Computed values

- V12CuGe3 (Pmmm, orthorhombic): r²SCAN elastic tensor component C11 281 GPa, elastic tensor component C12 96.3 GPa, elastic tensor component C13 101 GPa, elastic tensor component C22 316 GPa, elastic tensor component C23 99.9 GPa, elastic tensor component C33 289 GPa
- ZnCoAs2O7 (P2_1/c, monoclinic): r2SCAN+U electric field gradient V_zz at Zn -3.10 ×10²¹ V/m², Zn-site field-gradient asymmetry parameter 0.44, Zn quadrupolar coupling constant C_Q (absolute value) 9.16 MHz, position of the highest-frequency peak in the zinc NQR spectrum 2.65 MHz, electric field gradient V_zz at Co -8.48 ×10²¹ V/m², Co-site field-gradient asymmetry parameter 0.66